Calculated properties

[HSE] cubic MnZrF6: largest single-site spin moment (m_max) = 4.489 μ_B
[DD-PBE0] NiO (nickel oxide) [R-3m], -2.25% uniaxial strain along [11-20]: largest single-site spin moment (m_max) = 1.417 μ_B [expt.: unstrained NiO (NaCl type, rhombohedrally distorted, R-3m): ordered moment 1.8 μB (for Ni)]